First-principles data

PBE predicts that PrOs3B2 [P6/mmm] has a density of 14.56 g/cm³, an energy above competing phases of 115 meV/atom and a states at Fermi level of 0.52 per eV per atom.
r²SCAN gives C2 Mn3 N4 O1 [R3m] a density of 3.73 g/cm³, an energy above competing phases of 51 meV/atom and a cohesive energy of 5.28 eV/atom.
r²SCAN gives Ba2 Ir2 Li2 O9 [C2] a density of 7.05 g/cm³, an energy above competing phases of 85 meV/atom and a cohesive energy of 4.84 eV/atom.
r2SCAN+U gives Cs3 Ni1 O6 [P-1] a density of 3.91 g/cm³ and an energy above competing phases of 20 meV/atom.
r2SCAN+rVV10 gives Br6 Cs2 Sc1 Tl1 [Fm-3m] a density of 4.37 g/cm³, an energy above competing phases of 33 meV/atom and a cohesive energy of 3.52 eV/atom.
r²SCAN predicts that Rh2TeS2 [Pbcn] has a density of 7.37 g/cm³, an energy above competing phases of 112 meV/atom and a cohesive energy of 4.27 eV/atom.
PBE gives Ag5 Ga3 Mg1 [R-3c] a density of 7.98 g/cm³, an energy above competing phases of 30 meV/atom, a cohesive energy of 2.51 eV/atom and a states at Fermi level of 0.29 per eV per atom.
r2SCAN+U predicts that K1 Ni1 O5 Tb2 [Pnma] has a density of 6.86 g/cm³ and an energy above competing phases of 39 meV/atom.
r2SCAN+U predicts that Ca1 O6 Ti2 Y1 [P21] has a density of 4.67 g/cm³ and an energy above competing phases of -4 meV/atom.
r2SCAN+rVV10 gives K2TlTaS4 [I-42m] a density of 4.37 g/cm³, an energy above competing phases of 18 meV/atom and a cohesive energy of 4.34 eV/atom.
r²SCAN gives Sb2C6AsF9 [Pm] a density of 3.57 g/cm³, an energy above competing phases of 25 meV/atom, a cohesive energy of 5.00 eV/atom and a states at Fermi level of 0.00 per eV per atom.
r²SCAN predicts that Al1 K1 O2 [I-42d] has a density of 2.84 g/cm³ and a cohesive energy of 5.34 eV/atom.